According to r2SCAN, LiSr2PdH5 in Pmmm has a magnetic moment of 0.00 μB/atom.

At the HSE06 level, Re3Se2Br5 in R3 shows a calculated band gap of 2.65 eV.

At the r2SCAN level, CoPd12B6 in R-3 shows a ρ_calc of 9.55 g/cm³, a decomposition energy (negative if stable) of 169 meV atom⁻¹, an E_coh of 4.90 eV/atom and an electronic density of states at the Fermi level N(EF) of 0.29 per eV per atom.

According to r2SCAN, neodymium hafnium oxide pyrochlore has a cell volume per atom of 13.8 A^3/atom.

At the r2SCAN level, BaLa2H6 in I4/mmm shows a ρ_calc of 4.66 g/cm³, a decomposition energy (negative if stable) of 40 meV atom⁻¹, an E_coh of 3.32 eV/atom and an electronic density of states at the Fermi level N(EF) of 0.32 per eV per atom.

At the r²SCAN+D4 level, PH5F4 in Cm shows an E_f of -1.34 eV/atom.

According to PBE, Ni3Al7 in Im-3m has an E_f of -0.46 eV/atom.

At the r²SCAN+rVV10 level, AgTeI in P41 shows a magnetic moment of 0.00 μB/atom.

According to PBE, La4Y2O9 in C2/m has a cell volume per atom of 16.1 A^3/atom.

In the lab, SnI2 (C2/m) shows a band gap of 2.4 eV. According to HSE06, tin diiodide (SnI2) in P-3m1 has a calculated band gap of 2.33 eV.

At the r2SCAN level, Mn3Fe2WO9 in P63cm shows a cell volume per atom of 10.8 A^3/atom.

At the r²SCAN+rVV10 level, Mn3Cl8 in C2/m shows a cell volume per atom of 22.8 A^3/atom.